DFT results

IGZO (P2/m, #10), defect pair of a Hf-on-In substitution and a W-on-In substitution (Hf_In–W_In), ordered cation arrangement, In site with 6 O at 2.19 Å average plus In site with 6 O at 2.19 Å average, magnetization 1 μB in charge state +3, 2 μB in charge state +2, metastable geometry in charge state +3 | r²SCAN (remark: the pair isn't bound at some charges; such values missed their lab check) | energy released on relaxing charge state +3 from the equilibrium geometry of charge state +2 to its own: 0.82 eV | S (q = +3, from the q = +2 geometry): 20 | effective phonon frequency ħΩ for charge state +3 in the +3/+2 configuration coordinate diagram: 35 meV | effective phonon frequency ħΩ for charge state +2 in the +3/+2 configuration coordinate diagram: 33 meV | FWHM at 0 K of the luminescence from hole capture by a centre of charge +2: 0.45 eV
diamond cubic silicon, defect pair of Au on a lattice site and the Li interstitial (Au_Si–Li_i), μ_tot(q = +1) = 3 μB, μ_tot(q = 0) = 2 μB | r²SCAN (remark: the spin is unsure; a lower electronic state was found; such values missed their lab check) | energy released on relaxing charge state +1 from the equilibrium geometry of charge state 0 to its own: 0.07 eV | S (q = +1, from the q = 0 geometry): 2.9 | effective phonon frequency ħΩ for charge state +1 in the +1/0 configuration coordinate diagram: 24 meV | energy released on relaxing charge state 0 from the equilibrium geometry of charge state +1 to its own: 0.07 eV | S (q = 0, from the q = +1 geometry): 2.8 | effective phonon frequency ħΩ for charge state 0 in the +1/0 configuration coordinate diagram: 25 meV
zinc-blende GaAs (F-43m), interstitial Au, net spin 1 μB at charge 0 and 0 μB at charge -1, in a metastable form at charge -1 | DD-r2SCAN (remark: one charge is never the lowest (negative U); such values missed their lab check) | energy released on relaxing charge state 0 from the equilibrium geometry of charge state -1 to its own: 0.32 eV | S (q = 0, from the q = -1 geometry): 33 | effective phonon frequency ħΩ for charge state 0 in the 0/-1 configuration coordinate diagram: 9 meV | energy released on relaxing charge state -1 from the equilibrium geometry of charge state 0 to its own: 0.38 eV | S (q = -1, from the q = 0 geometry): 32 | effective phonon frequency ħΩ for charge state -1 in the 0/-1 configuration coordinate diagram: 12 meV
beta-Ga2O3 (C2/m), Na on Ga's site, on the Ga site with 6 O neighbours at a mean 2.00 Å, net spin 2 μB at charge +2 and 1 μB at charge +1 | DD-r2SCAN (remark: such values missed their lab check) | energy released on relaxing charge state +2 from the equilibrium geometry of charge state +1 to its own: 1.17 eV | S (q = +2, from the q = +1 geometry): 29 | effective phonon frequency ħΩ for charge state +2 in the +2/+1 configuration coordinate diagram: 34 meV | energy released on relaxing charge state +1 from the equilibrium geometry of charge state +2 to its own: 1.33 eV | S (q = +1, from the q = +2 geometry): 30 | effective phonon frequency ħΩ for charge state +1 in the +2/+1 configuration coordinate diagram: 39 meV
α-quartz silica (P3221, #154), defect pair of a F-on-O substitution and the H interstitial (F_O–H_i), μ_tot(q = +1) = 1 μB, μ_tot(q = 0) = 0 μB | r²SCAN (remark: one charge is never the lowest (negative U); from an extrapolated curve; such values missed their lab check) | energy released on relaxing charge state +1 from the equilibrium geometry of charge state 0 to its own: 1.98 eV
wurtzite GaN (P63mc), interstitial F next to interstitial H, net spin 1 μB at charge +1 and 0 μB at charge 0, in a metastable form at charge 0 | DD-r2SCAN (remark: the same atoms are lower as another defect; from an extrapolated curve; such values missed their lab check) | energy released on relaxing charge state +1 from the equilibrium geometry of charge state 0 to its own: 1.63 eV | S (q = +1, from the q = 0 geometry): 41
ordered Hf0.5Zr0.5O2 (Pc, #7), defect pair of a W-on-Hf substitution and the H interstitial (W_Hf–H_i), spin magnetic moments of 2 and 1 μB in charge states +1 and 0, respectively, metastable in charge state +1 | DD-r2SCAN (remark: a lower electronic state was found; from an extrapolated curve; such values missed their lab check) | energy released on relaxing charge state 0 from the equilibrium geometry of charge state +1 to its own: 2.24 eV
hexagonal lanthana, Sb-on-La substitution (Sb_La), spin magnetic moments of 0 and 1 μB in charge states +2 and +1, respectively, metastable in charge state +2 | HISS (remark: one charge is never the lowest (negative U); such values missed their lab check) | energy released on relaxing charge state +2 from the equilibrium geometry of charge state +1 to its own: 1.49 eV | S (q = +2, from the q = +1 geometry): 60 | effective phonon frequency ħΩ for charge state +2 in the +2/+1 configuration coordinate diagram: 21 meV | energy released on relaxing charge state +1 from the equilibrium geometry of charge state +2 to its own: 1.99 eV | S (q = +1, from the q = +2 geometry): 62 | effective phonon frequency ħΩ for charge state +1 in the +2/+1 configuration coordinate diagram: 29 meV
diamond (carbon), Se on a lattice site (Se_C), μ_tot(q = +1) = 1 μB, μ_tot(q = 0) = 0 μB | HISS (remark: such values missed their lab check) | energy released on relaxing charge state +1 from the equilibrium geometry of charge state 0 to its own: 0.46 eV | S (q = +1, from the q = 0 geometry): 9.1 | effective phonon frequency ħΩ for charge state +1 in the +1/0 configuration coordinate diagram: 50 meV | energy released on relaxing charge state 0 from the equilibrium geometry of charge state +1 to its own: 0.46 eV | S (q = 0, from the q = +1 geometry): 8.4 | effective phonon frequency ħΩ for charge state 0 in the +1/0 configuration coordinate diagram: 54 meV
monoclinic zirconium dioxide, Bi-on-Zr substitution (Bi_Zr), μ_tot(q = 0) = 1 μB, μ_tot(q = -1) = 0 μB | HSE (remark: one charge is never the lowest (negative U); such values missed their lab check) | energy released on relaxing charge state 0 from the equilibrium geometry of charge state -1 to its own: 0.85 eV | S (q = 0, from the q = -1 geometry): 14 | effective phonon frequency ħΩ for charge state 0 in the 0/-1 configuration coordinate diagram: 54 meV | energy released on relaxing charge state -1 from the equilibrium geometry of charge state 0 to its own: 0.93 eV | S (q = -1, from the q = 0 geometry): 15 | effective phonon frequency ħΩ for charge state -1 in the 0/-1 configuration coordinate diagram: 54 meV
β-silicon nitride, Tc-on-Si substitution (Tc_Si), spin magnetic moments of 1 and 0 μB in charge states -2 and -3, respectively, metastable in charge state -3 | HSE (remark: one charge is never the lowest (negative U); a lower electronic state was found; such values missed their lab check) | energy released on relaxing charge state -2 from the equilibrium geometry of charge state -3 to its own: 0.95 eV | S (q = -2, from the q = -3 geometry): 33 | effective phonon frequency ħΩ for charge state -2 in the -2/-3 configuration coordinate diagram: 24 meV | energy released on relaxing charge state -3 from the equilibrium geometry of charge state -2 to its own: 0.92 eV | S (q = -3, from the q = -2 geometry): 27 | effective phonon frequency ħΩ for charge state -3 in the -2/-3 configuration coordinate diagram: 29 meV
rhombohedral perovskite LAO, Al-site vacancy (V_Al), μ_tot(q = -1) = 0 μB, μ_tot(q = -2) = 1 μB | HISS (remark: one charge is never the lowest (negative U); from an extrapolated curve; such values missed their lab check) | energy released on relaxing charge state -1 from the equilibrium geometry of charge state -2 to its own: 2.84 eV | energy released on relaxing charge state -2 from the equilibrium geometry of charge state -1 to its own: 5.51 eV
wurtzite AlN (P63mc), Pt on Al's site, net spin 2 μB at charge +1 and 3 μB at charge 0 | HSE (remark: such values missed their lab check) | energy released on relaxing charge state +1 from the equilibrium geometry of charge state 0 to its own: 0.74 eV | S (q = +1, from the q = 0 geometry): 28 | effective phonon frequency ħΩ for charge state +1 in the +1/0 configuration coordinate diagram: 21 meV | energy released on relaxing charge state 0 from the equilibrium geometry of charge state +1 to its own: 0.89 eV | S (q = 0, from the q = +1 geometry): 32 | effective phonon frequency ħΩ for charge state 0 in the +1/0 configuration coordinate diagram: 23 meV
cubic yttria (Ia-3, #206), H interstitial (H_i), spin magnetic moments of 1 and 0 μB in charge states 0 and -1, respectively, metastable in charge state 0 | DD-r2SCAN (remark: one charge is never the lowest (negative U); such values missed their lab check) | energy released on relaxing charge state 0 from the equilibrium geometry of charge state -1 to its own: 1.41 eV | S (q = 0, from the q = -1 geometry): 39 | effective phonon frequency ħΩ for charge state 0 in the 0/-1 configuration coordinate diagram: 32 meV | energy released on relaxing charge state -1 from the equilibrium geometry of charge state 0 to its own: 1.62 eV | S (q = -1, from the q = 0 geometry): 42 | effective phonon frequency ħΩ for charge state -1 in the 0/-1 configuration coordinate diagram: 35 meV
baddeleyite-type hafnia, defect pair of an In-on-Hf substitution and the H interstitial (In_Hf–H_i), spin magnetic moments of 1 and 0 μB in charge states -1 and -2, respectively, metastable in charge state -2 | DD-r2SCAN (remark: one charge is never the lowest (negative U); a lower electronic state was found; the pair isn't bound at some charges; such values missed their lab check) | energy released on relaxing charge state -1 from the equilibrium geometry of charge state -2 to its own: 0.85 eV | S (q = -1, from the q = -2 geometry): 23 | effective phonon frequency ħΩ for charge state -1 in the -1/-2 configuration coordinate diagram: 28 meV | energy released on relaxing charge state -2 from the equilibrium geometry of charge state -1 to its own: 0.65 eV | S (q = -2, from the q = -1 geometry): 17 | effective phonon frequency ħΩ for charge state -2 in the -1/-2 configuration coordinate diagram: 27 meV
zinc blende indium phosphide (F-43m, #216), native In interstitial (In_i), μ_tot(q = +3) = 0 μB, μ_tot(q = +2) = 1 μB | DD-r2SCAN (remark: such values missed their lab check) | energy released on relaxing charge state +3 from the equilibrium geometry of charge state +2 to its own: 0.18 eV | S (q = +3, from the q = +2 geometry): 6.7 | effective phonon frequency ħΩ for charge state +3 in the +3/+2 configuration coordinate diagram: 26 meV | energy released on relaxing charge state +2 from the equilibrium geometry of charge state +3 to its own: 0.17 eV | S (q = +2, from the q = +3 geometry): 6.2 | effective phonon frequency ħΩ for charge state +2 in the +3/+2 configuration coordinate diagram: 25 meV
α-bismuth telluride, B-on-Te substitution (B_Te), at the 6c lattice site, which has 3 bismuth and 2 tellurium atoms as neighbours (mean distance 3.36 Å) | r2SCAN+rVV10 with HSE06 band edges (remark: unreliable, as a larger cell changes the relaxation energy greatly; this method missed its lab check on levels) | relaxation energy E_rel (electron capture, initial charge +4): 0.31 eV | average phonon energy ⟨ħω⟩ for electron trapping at a defect of charge +4: 11 meV
zinc blende cadmium telluride (F-43m, #216), Mo-on-Cd substitution (Mo_Cd), μ_tot(q = +2) = 2 μB, μ_tot(q = +1) = 3 μB | HISS (remark: such values missed their lab check) | energy released on relaxing charge state +2 from the equilibrium geometry of charge state +1 to its own: 0.39 eV | S (q = +2, from the q = +1 geometry): 43 | effective phonon frequency ħΩ for charge state +2 in the +2/+1 configuration coordinate diagram: 9 meV | energy released on relaxing charge state +1 from the equilibrium geometry of charge state +2 to its own: 0.41 eV | S (q = +1, from the q = +2 geometry): 42 | effective phonon frequency ħΩ for charge state +1 in the +2/+1 configuration coordinate diagram: 9 meV
sapphire (aluminum oxide), Ge-on-Al substitution (Ge_Al), μ_tot(q = -1) = 0 μB, μ_tot(q = -2) = 1 μB | HISS (remark: one charge is never the lowest (negative U); from an extrapolated curve; such values missed their lab check) | energy released on relaxing charge state -2 from the equilibrium geometry of charge state -1 to its own: 2.10 eV | S (q = -2, from the q = -1 geometry): 69
4H-SiC (P63mc), Al on Si's site next to interstitial H, on the quasi-cubic site of Si, net spin 1 μB at charge -1 and 0 μB at charge -2 | r²SCAN (remark: one charge is never the lowest (negative U); the pair isn't bound at some charges; such values missed their lab check) | energy released on relaxing charge state -1 from the equilibrium geometry of charge state -2 to its own: 0.58 eV | S (q = -1, from the q = -2 geometry): 8.8 | effective phonon frequency ħΩ for charge state -1 in the -1/-2 configuration coordinate diagram: 61 meV | energy released on relaxing charge state -2 from the equilibrium geometry of charge state -1 to its own: 0.72 eV | S (q = -2, from the q = -1 geometry): 9.4 | effective phonon frequency ħΩ for charge state -2 in the -1/-2 configuration coordinate diagram: 72 meV
cuprite copper(I) oxide, N-on-O substitution (N_O), μ_tot(q = +1) = 2 μB, μ_tot(q = 0) = 1 μB | HISS (remark: such values missed their lab check) | energy released on relaxing charge state +1 from the equilibrium geometry of charge state 0 to its own: 0.11 eV | S (q = +1, from the q = 0 geometry): 8.6 | effective phonon frequency ħΩ for charge state +1 in the +1/0 configuration coordinate diagram: 9 meV | energy released on relaxing charge state 0 from the equilibrium geometry of charge state +1 to its own: 0.12 eV | S (q = 0, from the q = +1 geometry): 10 | effective phonon frequency ħΩ for charge state 0 in the +1/0 configuration coordinate diagram: 9 meV
zinc blende gallium antimonide, Ga-on-Sb antisite defect (Ga_Sb), μ_tot(q = -1) = 1 μB, μ_tot(q = -2) = 0 μB | HSE (remark: depends on the cell's size; from an extrapolated curve; such values missed their lab check) | energy released on relaxing charge state -1 from the equilibrium geometry of charge state -2 to its own: 0.05 eV | S (q = -1, from the q = -2 geometry): 4.2
zincite (zinc oxide), Au-on-Zn substitution (Au_Zn), μ_tot(q = +2) = 1 μB, μ_tot(q = +1) = 0 μB | DD-r2SCAN (remark: such values missed their lab check) | energy released on relaxing charge state +2 from the equilibrium geometry of charge state +1 to its own: 0.64 eV | S (q = +2, from the q = +1 geometry): 19 | effective phonon frequency ħΩ for charge state +2 in the +2/+1 configuration coordinate diagram: 26 meV | energy released on relaxing charge state +1 from the equilibrium geometry of charge state +2 to its own: 0.72 eV | S (q = +1, from the q = +2 geometry): 20 | effective phonon frequency ħΩ for charge state +1 in the +2/+1 configuration coordinate diagram: 31 meV
argutite (germania), Co-on-Ge substitution (Co_Ge), spin magnetic moments of 0 and 1 μB in charge states -1 and -2, respectively, metastable in charge state -2 | r²SCAN (remark: a lower electronic state was found; one charge would lose its carrier to a band; such values missed their lab check) | energy released on relaxing charge state -1 from the equilibrium geometry of charge state -2 to its own: 0.97 eV | S (q = -1, from the q = -2 geometry): 14 | effective phonon frequency ħΩ for charge state -1 in the -1/-2 configuration coordinate diagram: 65 meV | effective phonon frequency ħΩ for charge state -2 in the -1/-2 configuration coordinate diagram: 60 meV | FWHM at 0 K of the luminescence from hole capture by a centre of charge -2: 0.62 eV
bixbyite In2O3 (Ia-3), interstitial N, net spin 0 μB at charge +3 and 1 μB at charge +2 | r²SCAN (remark: a lower electronic state was found; such values missed their lab check) | energy released on relaxing charge state +3 from the equilibrium geometry of charge state +2 to its own: 1.08 eV